At the hybrid DFT (HSE06) level, a vacancy of Si next to interstitial H in alpha-quartz SiO2 (space group P3221) (charge +1, spin 1, about C1 symmetry, nucleus: O with 1 O at 1.21 Å, part of the defect and with the most spin) shows a smallest-magnitude principal value of the ¹⁷O hyperfine tensor of 59.2 MHz, a ¹⁷O HFC principal value A_ii (second largest in magnitude) of -83.7 MHz, a ¹⁷O A-tensor eigenvalue of largest magnitude of -84.7 MHz and a core-polarization contribution to the ¹⁷O isotropic hyperfine coupling constant of 77.4 MHz. According to hybrid DFT (HSE06), a C atom occupying an O lattice site (C_O) in wurtzite ZnO (space group P6_3mc, hexagonal) (charge -1, spin 1/2, about C1 symmetry, nucleus: O with 4 Zn at 1.95 to 2.03 Å, 3.24 Å from the atom with the most spin, mean of 2 alike) has a smallest-magnitude principal value of the ¹⁷O hyperfine tensor of -8.45 MHz, a ¹⁷O HFC principal value A_ii (second largest in magnitude) of -8.65 MHz, a ¹⁷O A-tensor eigenvalue of largest magnitude of -19.1 MHz and a core-polarization contribution to the ¹⁷O isotropic hyperfine coupling constant of 2.67 MHz.